Simulation summary

Compound, Symmetry, Case, Theory, Remark, Result
tetragonal GaAl6As7, I-4m2, "neutral H interstitial (H_i), calculated in a cell of 28 atoms", DFT (PBEsol), -, calculated ε(lowest unoccupied) − ε(highest occupied) 0.000 eV
tetragonal LaCu2SnSb (110), P4/nmm, t_film = 4.4 Å, DFT (PBEsol), "doubtful: the cells may differ in a second way, such as a distortion that only some of them made, so their differences needn't come from the stated change", surface formation energy 0.9 J m-2
tetragonal YRh3P, I4mm, "substitutional Pt on the Rh site (Pt_Rh) (12-fold site), 1/15 substitution", AM05, doubtful: it includes the strain energy of another functional's geometry, energy of substitution -0.3 eV
Sn2WMo2S10, P1, "neutral S-on-Mo antisite, 30-atom cell", TPSSh, doubtful, calculated widest band gap in the vicinity of the Fermi level 0.207 eV; calculated ε(lowest unoccupied) − ε(highest occupied) 0.207 eV